Task: estimate the optB86b-vdW on r2SCAN geometries result for vacancy-assisted Rh migration in TiAl3 (I4/mmm) (begun from Rh on an Al site and an Al vacancy, lowest pair configuration with Rh relocated to an Ti site) (remark: not checked against measurements; activation energies built on it missed their lab check).
Answer: migration energy in the (001) plane 1.36 eV, upper bound on the migration barrier for three-dimensional diffusion 1.90 eV and peak energy of the highest impurity–vacancy exchange step, measured from the most strongly bound impurity–vacancy pair 1.36 eV

Q: What does DFT-PBEsol give for diffusion of the pair of substitutional Cl and a vacancy on Si sites along the (011) twin boundary in C54 TiSi2 (in the a<b<c setting) (remark: not checked against measurements)?
A: The activation energy for migration along [100] is 2.44 eV, the activation energy for migration along [01-1] is 2.02 eV, the excess migration barrier over bulk for the easiest direction is 0.83 eV and the migration barrier in the easiest direction minus the bulk's, plus the segregation energy is -0.18 eV.